Computed values

PdPtHgTe₃ (#12) was studied in PET-OMat-S (machine-learned potential), where its atomic volume equals 25.5 Å³/atom.
Within DFT (PBE), the point defect Si_In in InBP₂ (#160) (1/7 substitution) is found to have a unit-cell parameter a of 3.637 Å, a unit-cell edge length c of 18.81 Å, a ⟨d_NN⟩ (dopant site, 4-fold coordination) of 2.270 Å and a change in average atomic volume of -3.086 %.
In₂GaAlSb₄ (#25) was studied in MACE-MPA-0 (machine-learned potential), where its atomic volume equals 32.8 Å³/atom.
The (001) surface plane of high-temperature clinoenstatite (MgSiO₃) (#15) (slab thickness = 7.4 Å) was studied in DFT (LDA), where its IP equals 6.24 eV.
A sheet of 3R-MoSSe (R3m) (3 layers) was studied in DFT (LDA) (remark: doubtful), where its electron affinity (EA) equals 4.02 eV.
Within MACE-MPA-0+D3(BJ) (machine-learned potential), CdTlIn₃As₄Se (#160) is found to have an E_form of -0.19 eV per atom.
Within DFT (r2SCAN), a 2D sheet of Ge₃Si₃P₄As₂ (remark: doubtful) is found to have an electron affinity (EA) of 3.84 eV.
Within r²SCAN+D4, the neutral point defect V_Ga (6-fold site) in GaAlO₃ (#1) (supercell size: 30 atoms) is found to have a total magnetic moment per cell of 3 μ_B and a maximum spin magnetic moment on a single atom of 0.535 μ_B.
Within PBE+D3(BJ), a 2D sheet of HfZrSe₂Te₂ (#12) (1L) is found to have an E_form of -0.96 eV per atom.
Within DFT (PBEsol), Li3As (Pm-3m) is found to have a DOS within ~0.2 eV of E_F of 0.458 states/eV per atom.
Within PBE+D3, a sheet of BiSbTe3 (P2/m) (2 layers) is found to have an IP of 4.81 eV.
The (110) surface plane of fcc Cu (slab thickness = 7.6 Å) was studied in DFT (PBEsol) (remark: doubtful), where its DOS within ~0.2 eV of E_F equals 0.390 states/eV per atom.
The neutral point defect Hᵢ in In₆GaSb (#187) (24-atom host supercell, chemical potentials taken from the elemental phases) was studied in SevenNet-l3i5 (machine-learned potential), where its defect formation energy equals 0.24 eV.
Within WC, a (110) thin film of MgRh (~11 Å thick) is found to have a DOS within ~0.2 eV of E_F of 0.794 states/eV per atom.
Within DFT (LDA), a 2D sheet of Bi₃SbTe₆ is found to have an IP of 5.39 eV.
SiGe₃O₈ (#143) was studied in DFT (PBE), where its mass density equals 2.921 g/cm³, its unit-cell parameter a equals 5.172 Å and its mean bond length at the Si site for 4-fold coordination equals 1.641 Å.